| Compound | Symmetry | Case | Functional | Remark | Result |
|---|---|---|---|---|---|
| TiS3 | P21/m | Au substituting for Ti, 1 in 8 | r²SCAN+rVV10 | - | lattice parameter a 5.048 Å; cell parameter along the b axis 3.449 Å; unit-cell edge length c 8.895 Å; average of the 8 shortest interatomic distances from the doping site 2.731 Å; relative change in volume per atom 3.313 % |
| Hf15Te11Br | Cm | - | r2SCAN | - | lattice parameter a 15.17 Å; cell parameter along the b axis 11.25 Å; unit-cell edge length c 10.71 Å |
| Ce2Si7 | Cmmm | In(Si) (4-fold site), 1-in-28 replacement | r2SCAN | - | lattice parameter a 7.118 Å; cell parameter along the b axis 9.945 Å; unit-cell edge length c 4.472 Å; average of the 4 shortest interatomic distances from the doping site 2.710 Å; relative change in volume per atom 1.912 % |
| Ta4AlC3 MAX phase | - | Au(Ta) (6-fold site), with 12.5% gold | r2SCAN | - | lattice parameter a 3.140 Å; unit-cell edge length c 24.92 Å; average of the 6 shortest interatomic distances from the doping site 2.597 Å; relative change in volume per atom 4.303 % |
| RuPt2Ni2Al5 | P4mm | - | r2SCAN | - | lattice parameter a 3.003 Å; unit-cell edge length c 14.55 Å |
| Cu2Ti3O8 | C2/m | Zr(Ti) (site 1 of 2), 1-in-6 replacement | r2SCAN | not the ground state | lattice parameter a 9.928 Å; cell parameter along the b axis 5.801 Å; unit-cell edge length c 5.255 Å; average of the 6 shortest interatomic distances from the doping site 2.095 Å; relative change in volume per atom 4.814 % |
| ZrWC2 | P3 | Hf(Zr) (6-fold site), 1-in-9 replacement | r2SCAN | - | lattice parameter a 5.378 Å; unit-cell edge length c 5.993 Å; average of the 6 shortest interatomic distances from the doping site 2.266 Å; relative change in volume per atom -0.280 % |
| Ag2PtF6 | R-3 | - | r2SCAN | - | lattice parameter a 6.078 Å; unit-cell edge length c 11.87 Å |
| Nb6C3N | R3 | - | r2SCAN | - | lattice parameter a 5.428 Å; unit-cell edge length c 15.12 Å |
| Sr2HfPbO6 | P2_1/c | - | r2SCAN | - | lattice parameter a 5.815 Å; cell parameter along the b axis 5.889 Å; unit-cell edge length c 10.10 Å |
| Mg7In | P-6m2 | Sn(Mg) (site 2 of 3), with 4.76% tin | r2SCAN | - | lattice parameter a 6.367 Å; unit-cell edge length c 5.172 Å; average of the 12 shortest interatomic distances from the doping site 3.190 Å; relative change in volume per atom 0.437 % |
| Hf2Ge | I4/mcm | Sc(Hf), 1-in-16 replacement | r2SCAN | - | lattice parameter a 6.615 Å; unit-cell edge length c 5.284 Å; average of the 15 shortest interatomic distances from the doping site 3.215 Å; relative change in volume per atom 0.381 % |